Computed values

crystal & theory & remark & common logarithm of an upper bound on the high-pressure-limit rate constant in s⁻¹ at 200 °C & common logarithm of an upper bound on the high-pressure-limit rate constant in s⁻¹ at 300 °C & common logarithm of an upper bound on the high-pressure-limit rate constant in s⁻¹ at 400 °C \\
\hline
gas-phase reaction Ir(C5Me5)(C2H4)2 → Ir(C2H4)2 + C5Me5 & a collision-limit estimate on ωB97M-V//PBE0-D3(BJ) & not checked against measurements & -19.1 & -12.2 & -7.4 \\
gas-phase reaction [AlMeCl2]2 → 2 AlMeCl2 & a collision-limit estimate on CCSD(T)//PBE0-D3(BJ) & not checked against measurements & 5.7 & 8.1 & 9.8 \\